First-principles data

TASK predicts that Sn2Pb3S3Se2 [Cm] has a theoretical Eg of 0.67 eV.

HSE06 gives BeCdHgTe3 [Cm] a theoretical Eg of 1.49 eV.

HSE06 predicts that Ga2SSeTe [Cm] has a theoretical Eg of 1.49 eV.

HISS predicts that Zn2CdSe3 (010) [Cc] (6.1 Å thick film) has a theoretical Eg of 3.02 eV.